Computed values

Crystal, System, Method, Remark, Ru-O distance in the transition state (breaking bond) [Å], Magnitude of the transition state's imaginary frequency (rigid slab) [cm-1], Net Bader charge on the adsorbate in the transition state [e], Zero-point correction to the forward barrier [eV]
reaction RuO(PhEt)* → Ru(PhEt)* + O* on Ru(10-15), PhEt: ethylbenzene, rev-vdW-DF2, "the barrier may be too low, as DFT didn't follow the whole path", 2.32, 96, -0.84, 0.00